First-principles data

Q: What does r²SCAN+rVV10 give for the (110) surface plane of ScIrGa2 (Cmcm, orthorhombic) (7.7 Å thick layer)?
A: The work function is 3.60 eV.

Task: estimate the DFT (PBEsol) result for neutral antisite In on the Al sublattice in In2Ga4AlAs7 (R3m, rhombohedral) (supercell size: 56 atoms).
Answer: calculated energy gap between occupied and unoccupied states 0.000 eV

Task: estimate the DFT (LDA) result for Pt substituting for Si in SrSiO3 (Pm-3m) (1 in 8) (remark: doubtful: it includes the strain energy of another functional's geometry).
Answer: substitution energy E_sub 7.87 eV

Q: What does vdW-DF-C09 give for a sheet of AlIn2Se3 (P1, triclinic) (layer count 2)?
A: The calculated E_g^dir is 1.589 eV.

Q: What does DFT (r2SCAN) give for the (0001) surface plane of Co3Ni3Cu (P63/m, hexagonal) (10.0 Å thick layer)?
A: The calculated band gap E_g is 0.00 eV.

Task: estimate the DFT (r2SCAN) result for a Li substitutional on Cu in Cu2In2Sb (C2/m, monoclinic) (site fraction 1/12).
Answer: density of states N(E) averaged over approximately E_F ± 0.4 eV 0.332 states/eV per atom

Task: estimate the DFT (r2SCAN) result for TiSn3S7Se (R3m, rhombohedral).
Answer: a-axis lattice constant 7.450 Å and c 17.48 Å

Q: What does SevenNet-0 (machine-learned potential) give for Cu3Si (P63/mmc, hexagonal)?
A: The cell volume per atom is 12.0 Å³ per atom.

Q: What does DFT (r2SCAN) give for a (110) film of Pt2Ag3 (~9 Å slab cut parallel to {210} of the cubic parent structure, with Li occupying the outermost Ag sites)?
A: The calculated band gap E_g is 0.00 eV.

Q: What does BEEF-vdW give for Cu3TaSSe3 (R3m, rhombohedral)?
A: The calculated band gap E_g is 1.68 eV.

Task: estimate the DFT (PBEsol) result for TaW3Al12 (Immm, orthorhombic).
Answer: calculated band gap E_g 0.00 eV

Q: What does DFT (PBEsol) give for the (10-10) surface plane of La2Pd6Al (P-3m1, trigonal) (19.8 Å thick layer)?
A: The work function is 3.39 eV.

Task: estimate the DFT (PBEsol) result for neutral antisite vanadium on the Ir sublattice in V6IrAl (Pm-3, cubic) (supercell size: 32 atoms).
Answer: density of states N(E) averaged over approximately E_F ± 0.4 eV 0.945 states/eV per atom

Task: estimate the DFT (r2SCAN) result for the (001) surface plane of Mg6Pd5Sn (Immm, orthorhombic) (13.3 Å thick layer) (remark: doubtful).
Answer: density of states N(E) averaged over approximately E_F ± 0.2 eV 0.347 states/eV per atom

Task: estimate the hybrid DFT (HSE06) result for a neutral vacancy on the S sublattice (next to 1 Nb and 2 V) in a sheet of VMoNbS6 (supercell size: 27 atoms).
Answer: net spin magnetisation per cell 4 Bohr magnetons and highest spin moment of any atom 1.097 Bohr magnetons

Q: What does optB86b-vdW give for a sheet of NbW2S3Te3 (Cm, monoclinic) (1L nanosheet) (remark: doubtful)?
A: The work function is 5.07 eV.

Q: What does DFT (r2SCAN) give for the (100) surface of BaSF (C2/m) (8.8 Å film)?
A: The γ_surf is 0.71 J/m².

Task: estimate the rVV10 result for LiCrBr4 (P2/m).
Answer: cell volume per atom 24.6 Å³ per atom

Task: estimate the DFT (PBEsol) result for the (11-20) surface plane of PdSn (P63/mmc, hexagonal) (4.1 Å thick layer).
Answer: work function 4.56 eV

Q: What does r²SCAN+rVV10 give for a neutral vacancy on the Se sublattice (next to 1 Mo and 2 Ta) in TaMo2ReSe8 (Pmm2, orthorhombic) (24-atom cell, μ_i = μ_i(pure element))?
A: The formation energy is 2.97 eV.

Q: What does DFT (r2SCAN) give for the (010) surface plane of Ca2Cu2Sn (C2/c, monoclinic) (5.6 Å thick layer)?
A: The density of states N(E) averaged over approximately E_F ± 0.4 eV is 0.542 states/eV per atom.

Q: What does HISS give for the (100) surface of Ga2O3 (Pbcn) (11.0 Å film)?
A: The calculated E_g^dir is 5.114 eV.
In the lab, bulk Ga2O3 (β, C2/m) shows a smallest direct gap of 4.9 eV (ARPES).

Q: What does hybrid DFT (HSE06) give for the (010) surface of HfMnO4 (P2/c) (10.3 Å film) (remark: not the ground state)?
A: The highest spin moment of any atom is 2.664 Bohr magnetons.

Task: estimate the hybrid DFT (HSE06) result for IrCuZn6 (Pmm2, orthorhombic).
Answer: density of states N(E) averaged over approximately E_F ± 0.4 eV 0.240 states/eV per atom